Calculated properties

With PBEsol ΔSCF on r²SCAN geometries, we obtain for the H–H complex (H_i–H_i) in baddeleyite (ZrO2) (charge 0, atom: O with 3 Zr at 2.04 to 2.19 Å, 1.9 Å from the defect) (remark: such values missed their lab check) an O 1s XPS chemical shift vs. the equivalent site in the defect-free crystal of -0.12 eV and an O 1s core-level shift with respect to the site-averaged pristine bulk value of -0.34 eV.
Calculations on an O atom (neighbours Ga at 1.89 Å (which has 4 O), In at 2.12 Å (6 O), In at 2.31 Å (5 O)) in amorphous InGaZnO_x (In/Ga/Zn molar ratio 2/2/1) (undefected host, quenched structure no. 1) with r²SCAN ΔSCF (remark: not checked against measurements; a learned potential made the glass) yield an O 1s core-level binding energy shift relative to the O average in the defect-free film of 0.32 eV.
With r²SCAN ΔSCF, we obtain for a Ti atom occupying a Hf lattice site (Ti_Hf) in HfSiO4 (I4_1/amd, #141) (charge 0, atom: O with 1 Si at 1.63 Å, 1 Ti at 2.04 Å and 1 Hf at 2.29 Å, 2.0 Å from the defect) (remark: such values missed their lab check) an O 1s binding energy shift with respect to the pristine bulk of -0.15 eV, an initial-state O 1s binding-energy shift with respect to the pristine crystal of 0.14 eV and a core-hole screening component of the oxygen 1s XPS chemical shift vs. the defect-free crystal of -0.29 eV.
With r²SCAN ΔSCF, we obtain for an O atom (bonded to 1 Ti at 1.96 Å and 2 Hf at 2.14 to 2.17 Å; 2.8 Å from the defect's centre; 1.9 Å into the monoclinic HfO2(010) from the electrode's outer plane) at an N vacancy (in the electrode's outer plane) in a stack of O-enriched TiN(001)/monoclinic HfO2(010)/TiN(001) heterostructure (O excess of 7.5 nm⁻²) (remark: atoms' shifts narrowly missed their lab check; one small model of the interface; includes a wider rearrangement of the stack; atoms move off their sites) a ΔEB(O 1s) relative to the same atom in the defect-free system of 0.66 eV.
With PBEsol ΔSCF on HSE06 geometries, we obtain for an added O atom (bonded to 1 H at 0.97 Å and 1 Si at 1.63 Å with an angle of 120°; 0.3 Å into the amorphous Si4O5N2 from the interface) at a Si dangling bond (backed by three Si, a model of the Pb1 centre) with added OH (charge 0; 0.1 Å into the amorphous Si4O5N2 from the interface) in a stack of (001)Si/Si4O5N2 structure (remark: atoms' shifts narrowly missed their lab check; one small model of the interface) an O 1s XPS peak shift toward higher binding energy from the average position inside the amorphous Si4O5N2 before the defect is introduced of -1.35 eV, an initial-state component of the O 1s binding-energy shift, referenced to the average peak position inside the pristine a-Si4O5N2 of -0.70 eV and a final-state contribution to the O 1s core-level shift relative to the mean line inside defect-free amorphous Si4O5N2 of -0.65 eV.
Calculations on an O atom (bonded to O, and to Al of the surface; one of 2 alike) of intact adsorbed O3 on bare (111)-oriented aluminum surface (at a coverage of 0.91/nm²) with RPBE ΔSCF on r²SCAN+rVV10 geometries (remark: not checked against measurements; at best metastable, as a reacted form is lower) yield an O 1s XPS BE shift (ref. O bonded to O in O3 gas, adsorbate-free surface WF added) of -6.90 eV.
Calculations on the As–Mg complex (As_Si–Mg_Si) in alpha-quartz SiO2 (charge -1, atom: O with 1 As at 1.62 Å and 1 Mg at 1.99 Å, 1.6 Å from the defect) with PBEsol ΔSCF on r²SCAN geometries (remark: such values missed their lab check) yield an O 1s binding energy shift with respect to the pristine bulk of -1.35 eV.
With r²SCAN ΔSCF, we obtain for an O atom (neighbours Ga at 1.94 Å (which has 5 O), In at 2.28 Å (6 O), In at 2.33 Å (5 O), Zn at 2.34 Å (5 O), In at 2.43 Å (6 O)) in amorphous form of InGaZnO4 (undefected host, quenched structure no. 6) (remark: not checked against measurements; a learned potential made the glass) an O 1s core-level binding energy shift relative to the O average in the defect-free film of -0.15 eV.
With HSE06 ΔSCF, we obtain for an O atom (bonded to 2 Zn at 2.02 to 2.04 Å and 2 Hf at 2.11 to 2.20 Å; 0.6 Å into the amorphous InGaZn4O7 from the interface) in a stack of a-HfO2 on a-InGaZn4O7 (remark: atoms' shifts narrowly missed their lab check; one small model of the interface) an O 1s binding energy shift relative to the average inside the amorphous InGaZn4O7 of -0.13 eV.
Calculations on an O atom (neighbours Ga at 1.83 Å (which has 4 O), Zn at 2.00 Å (4 O), Zn at 2.04 Å (4 O), In at 2.22 Å (5 O)) in amorphous In-Ga-Zn oxide (In:Ga:Zn = 2:1:1) (defect-free, quenched sample 7) with r²SCAN ΔSCF (remark: not checked against measurements; a learned potential made the glass) yield an O 1s core-level binding energy shift relative to the O average in the defect-free film of 0.23 eV.
Calculations on an O atom (bonded to 1 Si at 1.65 Å and 2 In at 2.17 to 2.18 Å; 3.1 Å from the defect's centre; 0.1 Å into the amorphous InGaZnO4 from the interface) at an O vacancy with added N (charge +4; spin moment 1 μB; 0.4 Å into the amorphous SiO2 from the interface) in a stack of amorphous SiO2 on amorphous InGaZnO4 with r²SCAN ΔSCF on HSE06 geometries (remark: atoms' shifts narrowly missed their lab check; one small model of the interface; the mean of any spin-split line; includes a wider rearrangement of the stack; atoms move off their sites; the passivant doesn't stay bonded at the defect) yield an O 1s XPS peak shift toward higher binding energy from the average position inside the amorphous InGaZnO4 before the defect is introduced of 2.01 eV.
Calculations on an O atom (of a hydroxyl; neighbours Zn at 1.97 Å (which has 5 O), In at 2.31 Å (5 O), In at 2.34 Å (5 O); H at 0.998 Å; 1.0 Å from the defect) at interstitial H (charge +1; as a hydroxyl; nearest metals Zn at 2.3 Å, Zn at 2.3 Å, In at 2.6 Å, In at 2.9 Å and In at 3.0 Å) in amorphous InGaZnO_x (In/Ga/Zn molar ratio 3/1/2) with HSE06 ΔSCF on r²SCAN geometries (remark: a learned potential made the glass; without the cell's charged background, about 0.2 eV higher per unit of positive charge) yield an O 1s core-level binding energy shift relative to the O average in the defect-free film of 1.48 eV.
Calculations on an O atom (of a hydroxyl; neighbours Zn at 2.08 Å (which has 5 O), In at 2.27 Å (6 O), In at 2.32 Å (6 O); H at 0.971 Å; 0.97 Å from the defect) at interstitial H (charge +1; as a hydroxyl; nearest metals Zn at 2.4 Å, In at 2.5 Å, In at 2.8 Å, Ga at 2.9 Å and Zn at 2.9 Å) in amorphous In-Ga-Zn oxide (In:Ga:Zn = 1:3:2) with r²SCAN ΔSCF (remark: a learned potential made the glass; without the cell's charged background, about 0.2 eV higher per unit of positive charge) yield an O 1s core-level binding energy shift relative to the O average in the defect-free film of 1.60 eV.
Calculations on an O atom (neighbours In at 2.08 Å (which has 6 O), In at 2.13 Å (6 O), In at 2.27 Å (5 O), In at 2.29 Å (6 O)) in amorphous In2O3 (defect-free, quenched sample 4) with HSE06 ΔSCF on r²SCAN geometries (remark: not checked against measurements; a learned potential made the glass) yield an O 1s core-level binding energy shift relative to the O average in the defect-free film of 0.17 eV.
With LAK ΔSCF on r²SCAN geometries, we obtain for the O atom (of those within 4 Å) whose 1s level changes most at interstitial H (charge -1) in amorphous InGaO_x (In/Ga = 2/1) (remark: not checked against measurements; a learned potential made the glass; without the cell's charged background, about 0.2 eV higher per unit of positive charge; some sites include a lasting rearrangement of the glass; most sites probably have a lower form) an O 1s BE shift vs. the defect-free film's O mean (average of 8 sites) of -0.42 eV, an O 1s chemical shift with respect to the average O 1s binding energy in the defect-free film, lowest of 8 sites of -0.90 eV and an O 1s core-level binding energy shift relative to the O average in the defect-free film (maximum over 8 sites) of 0.07 eV.
With r²SCAN ΔSCF on HSE06 geometries, we obtain for an O atom (bonded to 3 Hf at 2.00 to 2.08 Å; 1.0 Å into the amorphous HfO2 from the SiO2/HfO2 interface nearest the channel's lower face) in a stack of HfO2/SiO2/Si(001) stack with Al doping in the dielectric (remark: atoms' shifts narrowly missed their lab check; one small model of the interface; includes this model's interface dipole) an O 1s BE shift (vs. mean line inside the a-SiO2 on top of the channel) of -1.10 eV.